Simulation summary

## OH-terminated Si(111) (one OH per top Si) with 5.2 OH per nm² replaced by Cl, periodic surface cell, 1.15 nm² in area
r2SCAN+rVV10 results
remark: from a provisional projection
arithmetic mean of the Cl-Si ICOHP over added Cl atoms bonded to 1 Si: -6.95 eV
average Cl–Si ICOBI of added Cl atoms coordinated to 1 Si: 0.88